With r2SCAN+rVV10, we obtain for a single Mn adatom on Cu(111) (remark: this method missed its lab check on metal adatoms) an adsorption energy from the free atom (negative if bound) of -2.705 eV.